Crystal & Space group & Functional & Frequency of the lowest Γ-point optical mode (negative values denote imaginary frequencies) [cm^-1] \\
\hline
Zr2SSe3 & P3m1 & PBE+D3(BJ) & 29.66 \\